Simulation summary

Within DFT (r2SCAN), LuRbF4 [Cmcm] is found to have a shear modulus of 18 GPa and a Young's modulus of 45 GPa.
GaZn3Cu4 [Im-3m] was studied in DFT (r2SCAN), where its shear modulus equals 40 GPa and its Young's modulus equals 110 GPa.
NbTa3Ca4N8 [R-3m] was studied in linear response in PBEsol, where its electron-phonon coupling λ equals 0.89.
Within r2SCAN+rVV10, CuSi2BS6 [I-42d] is found to have a density of 3.00 g/cm³, an energy above competing phases of 19 meV/atom and a cohesive energy of 4.47 eV/atom.
Within hybrid DFT (HSE06), Ga2SeS [P6_3mc] is found to have a complexity factor of the electrons in HSE06 of 5.1, an electron mass in HSE06, in the lightest direction of 0.44 mₑ, an electron mass in HSE06, in the heaviest direction of 0.58 mₑ, a least vertical distance from the electrons' band to the next, near its edge, in HSE06 of 0.28 eV, an assured complexity factor of the electrons in HSE06 of 5 and an assured density-of-states mass of the electrons in HSE06 of 1.41 mₑ.
Ba6CeO8 [Fm-3m] was studied in DFT (r2SCAN), where its volume equals 22 Å³/atom.
Within DFT (r2SCAN), Nb2Al2CaSrO10 [Pc] is found to have a density of 4.22 g/cm³, an energy above competing phases of 25 meV/atom and a cohesive energy of 6.48 eV/atom.
Within DFT (r2SCAN), a (1 1 2) slab of V2GaLaSr2O9 [C2] is found to have a surface energy of 1.1 J/m2.